Computed values

We ran DFT-LDA on a neutral interstitial H atom in Ti2Si (P31m) (27-atom supercell, Si-rich conditions) (remark: doubtful: it includes the strain energy of another functional's geometry) and found that its formation energy is -0.89 eV.
We ran HSE06 hybrid DFT on a neutral Sb-on-Pt antisite (6-fold site) in CaPt7Sb2P2 (I4/mmm) (24-atom cell, from the pure elements) (remark: doubtful: it includes the strain energy of another functional's geometry) and found that its formation energy is 2.18 eV.
When a neutral N-site vacancy in a sheet of GaBNP (32-atom cell, μi = μi(pure element)) is calculated with HSE06 hybrid DFT (remark: doubtful: it includes the strain energy of another functional's geometry), the formation energy is 3.65 eV.
When neutral antisite Pd on the vanadium sublattice in NiPd2VGe2 (P-4m2) (24-atom cell, μi = μi(pure element)) is calculated with r²SCAN+rVV10 (remark: doubtful: it includes the strain energy of another functional's geometry), the formation energy is -1.02 eV.
When neutral antisite Pt on the Y sublattice in Pt2YSrP2 (P-3m1) (24-atom cell, μi = μi(pure element)) is calculated with MACE-MPA-0 (machine-learned potential), the formation energy is 4.47 eV.
We ran PET-OMat-S (machine-learned potential) on a neutral In-site vacancy (site 1 of 2) in GaIn6Ca (P4/mmm) (32-atom cell, μi = μi(pure element)) and found that its formation energy is 0.54 eV.
When a neutral P-site vacancy (6-fold site) in Ni4Sc3P4 (C2/m) (33-atom cell, μi = μi(pure element)) is calculated with r2SCAN meta-GGA, the formation energy is 3.57 eV.
We ran TM on neutral antisite As on the Ga sublattice in Al3GaAs3Sb (Pmm2) (32-atom cell, μi = μi(pure element)) (remark: doubtful: it includes the strain energy of another functional's geometry) and found that its formation energy is 1.95 eV.
We ran PET-OMat-S (machine-learned potential) on a neutral Fe-site vacancy in AlFe2Ti (P4/mmm) (32-atom cell, μi = μi(pure element)) and found that its formation energy is 1.54 eV.
When neutral antisite Pd on the Si sublattice in Pd8Si2S (P-1) (33-atom cell, μi = μi(pure element)) is calculated with BLYP (remark: doubtful: it includes the strain energy of another functional's geometry), the formation energy is 2.61 eV.
We ran GAM on a neutral Cu vacancy in CuGaSiSe4 (I-4) (35-atom cell, from the pure elements) and found that its formation energy is 0.61 eV.
When a neutral Ge-site vacancy (site 1 of 3) in RhIr3La2Ge4 (P-4m2) (30-atom cell, μi = μi(pure element)) is calculated with SevenNet-l3i5 (machine-learned potential), the formation energy is 1.67 eV.
When a neutral Si-site vacancy (next to 2 Mo, 5 Si and 3 W) in Mo2W2GeSi7 (Cm) (36-atom cell, μi = μi(pure element)) is calculated with PET-OMAD-S (machine-learned potential), the formation energy is 2.21 eV.
We ran HSE06 hybrid DFT on a neutral Hf-site vacancy (site 1 of 2) in NbTaHfC3 (P4mm) (48-atom cell, μi = μi(pure element)) (remark: doubtful: it includes the strain energy of another functional's geometry) and found that its formation energy is 7.58 eV.
When a neutral Mg-site vacancy (next to 1 Au, 6 Mg and 3 Rh) in AuRh2Mg8 (P-1) (33-atom cell, μi = μi(pure element)) is calculated with r2SCAN meta-GGA, the formation energy is 1.07 eV.
We ran optB88-vdW on neutral antisite N on the C sublattice in Nb3CN2 (Cmc21) (24-atom cell, μi = μi(pure element)) (remark: doubtful: it includes the strain energy of another functional's geometry) and found that its formation energy is -1.51 eV.
We ran GGA-PBEsol on a neutral Se vacancy (site 1 of 2) in KSe (P-62m) (36-atom cell, K-rich) and found that its formation energy is -1.07 eV.
When a neutral Sn-on-Te antisite in SnTe2 (P-3m1) (27-atom cell, Te-rich) is calculated with MS2 (remark: doubtful: it includes the strain energy of another functional's geometry), the formation energy is 0.69 eV.
When a neutral Zn-site vacancy in Zn6HfSc2 (P6/mmm) (27-atom cell, μi = μi(pure element)) is calculated with r²SCAN+SOC, the formation energy is 1.98 eV.
When neutral antisite Se on the S sublattice (site 2 of 4) in Zn3MgS2Se2 (P3m1) (64-atom cell, μi = μi(pure element)) is calculated with GGA-PBEsol, the formation energy is 0.26 eV.
We ran rSCAN on neutral antisite Ni on the Ru sublattice in Al3CuNiRu (P3m1) (36-atom cell, μi = μi(pure element)) (remark: doubtful: it includes the strain energy of another functional's geometry) and found that its formation energy is -0.09 eV.
We ran r²SCAN+SOC on a neutral Si vacancy (next to 1 Pd, 6 Ru and 2 Zr) in Zr2Ru3PdSi3 (Amm2) (36-atom cell, from the pure elements) (remark: doubtful: it includes the strain energy of another functional's geometry) and found that its formation energy is 2.35 eV.
When a neutral Cu-on-Ag antisite in AgCuAsO4 (I-4) (28-atom cell, from the pure elements) is calculated with GGA-PBEsol, the formation energy is -0.07 eV.
We ran GGA-PBEsol on a neutral O interstitial in Nb2Rh3Ni3 (Pmmm) (32-atom cell, from the pure elements) and found that its formation energy is 2.73 eV.